Computed values

We ran PBEsol on N-site C in WMoN<sub>2</sub> (space group P6<sub>3</sub>/mmc) (sublattice concentration 1/16) and found that its electronic DOS in a window of about ±0.4 eV centered on the Fermi energy is 0.354 states/eV per atom.